Simulation summary

film of Im-3m K (110) on Pnma IrGe (011) by r²SCAN+rVV10 → work of separation W_sep 1.27 J/m^2, shortest interatomic distance across the interface 3.18 Å, ΔΦ (K relative to IrGe) -2.39 eV